DFT results

β-Si3N4(0001) with NH2 and NH coverages of 6.0 and 6.0 nm⁻², band of the rock of CH3 bonded to N (mixed with the antisymmetric N-C stretch of CH3 bonded to N; the 3rd highest in wavenumber of 3 such; 4 modes per cell) at the reacting site after the step N-H* + HfCp(NMe2)3 → N-Hf(C5H5)(NMe2)2* + HNMe2, 1.5 nm² cell
functional: r2SCAN+rVV10
remark: such values missed their lab check in r2SCAN+rVV10; the product may have lower forms
ω_harm (lowest mode of the band): 1070 cm-1
harmonic frequency ω of the band's highest-frequency mode: 1108 cm-1

bare Mo(110), band of the bend of CH bonded to two C and N (the higher in wavenumber of 2 such; 2 modes per cell) at the reacting site after the step SiH3(NiPr2) → SiH3* + NiPr2*, 1.1 nm² cell
functional: r2SCAN+rVV10
remark: such values missed their lab check in r2SCAN+rVV10; the product may have lower forms
ω_harm (lowest mode of the band): 1319 cm-1
harmonic frequency ω of the band's highest-frequency mode: 1334 cm-1

a-SiO2 surface at a coverage of 4.1 OH/nm², band of the umbrella of CH3 bonded to O (2 modes per cell) at the reacting site after the step O-H* + O-Hf(OMe)3* → (O)2Hf(OMe)2* + MeOH (earlier: Hf(OMe)4 monomer binds at O-H and loses OMe as MeOH), 1.5 nm² cell
functional: r2SCAN+rVV10
remark: such values missed their lab check in r2SCAN+rVV10; one small patch, and a learned potential made the glass; the product may have lower forms
ω_harm (lowest mode of the band): 1468 cm-1
harmonic frequency ω of the band's highest-frequency mode: 1474 cm-1

bare ruthenium (0001) substrate, band of the skeletal bend at C bonded to O and Ru (mixed with the skeletal bend at Ru bonded to C and 9 Ru; 2 modes per cell) at the reacting site after the step CoCp(CO)2 → Co(C5H5)(CO)* + CO*, 1.0 nm² cell
functional: r2SCAN+rVV10
remark: such values missed their lab check in r2SCAN+rVV10; the product may have lower forms
ω_harm (lowest mode of the band): 431 cm-1
harmonic frequency ω of the band's highest-frequency mode: 436 cm-1

a-InGaZnO4 surface at a coverage of 6.9 OH/nm², band of the umbrella of CH3 bonded to Sn (3 modes per cell) at the reacting site before the step O-SnMe3* + H2O → O-SnMe2(OH)* + CH4 (earlier: SnMe4 binds at O-H and loses Me as CH4), 1.2 nm² cell
functional: r2SCAN+rVV10
remark: such values missed their lab check in r2SCAN+rVV10; one small patch, and a learned potential made the glass
ω_harm (lowest mode of the band): 1181 cm-1
harmonic frequency ω of the band's highest-frequency mode: 1205 cm-1

Si(110) with adsorbed H covering the rest of the surface, band of the bend of SiH bonded to three Si (4 modes per cell) beside the reacting site before the step SiHCl3(g) → SiHCl2* + Cl* (at two bonded surface atoms (bare Ge and bare Ge)), 1.3 nm² cell
functional: r2SCAN+rVV10
ω_harm (lowest mode of the band): 614 cm-1
harmonic frequency ω of the band's highest-frequency mode: 633 cm-1

surface-hydroxylated α-Al2O3(0001) with bridge-bonded OH at an areal density of 15.3 nm⁻², band of the bend of OH bonded to two Al (the 2nd highest in wavenumber of 3 such; 2 modes per cell) at the reacting site before the step O-H* + Si(nPr)Cl3 → O-Si(nPr)Cl2* + HCl, 1.4 nm² cell
functional: r2SCAN+rVV10
remark: such values missed their lab check in r2SCAN+rVV10; less sure, as it couples to atoms that were held
ω_harm (lowest mode of the band): 806 cm-1
harmonic frequency ω of the band's highest-frequency mode: 817 cm-1

2×1 Si0.5Ge0.5(001) with an adlayer of hydrogen everywhere but the reacting site, band of the umbrella of GeH3 bonded to Si (2 modes per cell) at the reacting site after the step Ge2H6(g) → GeH3* + GeH3* (at the two atoms of one dimer (bare Si and bare Si)), 2.5 nm² cell
functional: r2SCAN+rVV10
remark: the product may have lower forms
ω_harm (lowest mode of the band): 765 cm-1
harmonic frequency ω of the band's highest-frequency mode: 781 cm-1
harmonic infrared absorption frequency for surface-normal polarisation: 781 cm-1
band position (harmonic, electric vector parallel to the surface): 765 cm-1

otherwise H-covered Ge(110), band of the bend of GeH bonded to three Ge (mixed with the Ge-B stretch of BH2 bonded to Ge; 7 modes per cell) at the reacting site after the step BH3(g) → BH2* + H* (at two bonded surface atoms (bare Ge and bare Ge)), 1.4 nm² cell
functional: r2SCAN+rVV10
remark: the product may have lower forms
ω_harm (lowest mode of the band): 560 cm-1
harmonic frequency ω of the band's highest-frequency mode: 589 cm-1

adsorbate-free (-111) face of monoclinic-phase HfO2, band of the antisymmetric C-H stretch of CH3 bonded to Si (3 modes per cell) at the reacting site after the step SiMe2(NMe2)2 → SiMe2(NMe2)* + NMe2*, 1.3 nm² cell
functional: r2SCAN+rVV10
remark: such values missed their lab check in r2SCAN+rVV10; the product may have lower forms
ω_harm (lowest mode of the band): 3092 cm-1
harmonic frequency ω of the band's highest-frequency mode: 3103 cm-1

bare aluminum (111) substrate, band of the Al-Cl stretch of Cl bonded to Al and Mo (mixed with the antisymmetric Mo-Cl stretch of Cl bonded to Al and Mo; Al-Mo stretch of Mo bonded to four Al and four Cl; 3 modes per cell) at the reacting site before the step MoCl4* → MoCl3* + Cl* (earlier: MoCl5 dissociates at its bond to Cl), 1.1 nm² cell
functional: r2SCAN+rVV10
remark: such values missed their lab check in r2SCAN+rVV10
ω_harm (lowest mode of the band): 324 cm-1
harmonic frequency ω of the band's highest-frequency mode: 334 cm-1

OH/H-terminated GaN(10-10) (one OH on each surface Ga, one H on each surface N), band of the Ga-O stretch of OH bonded to Ga (mixed with the antisymmetric Ga-N stretch of NH bonded to three Ga; 6 modes per cell), 1.0 nm² cell
functional: r2SCAN+rVV10
ω_harm (lowest mode of the band): 618 cm-1
harmonic frequency ω of the band's highest-frequency mode: 648 cm-1

(0001)-oriented hexagonal La2O3 with a hydroxylated surface (OH coverage: 10.0 nm⁻²), band of the O-H stretch of weakly hydrogen-bonded OH bonded to three La (the higher in wavenumber of 2 such; 2 modes per cell) at the reacting site before the step O-H* + MoO2Cl2 → O-MoO2Cl* + HCl, 1.2 nm² cell
functional: r2SCAN+rVV10
remark: such values missed their lab check in r2SCAN+rVV10; one of several forms of this termination
ω_harm (lowest mode of the band): 3780 cm-1
harmonic frequency ω of the band's highest-frequency mode: 3788 cm-1

OH/H-terminated AlN(10-10) (one OH on each surface Al, one H on each surface N), band of the umbrella of CH3 bonded to Si (3 modes per cell) at the reacting site after the step O-H* + SiMe3(NMe2) → O-SiMe3* + HNMe2, 0.9 nm² cell
functional: r2SCAN+rVV10
remark: the product may have lower forms
ω_harm (lowest mode of the band): 1251 cm-1
harmonic frequency ω of the band's highest-frequency mode: 1267 cm-1
harmonic infrared absorption frequency for surface-normal polarisation: 1266 cm-1
band position (harmonic, electric vector parallel to the surface): 1253 cm-1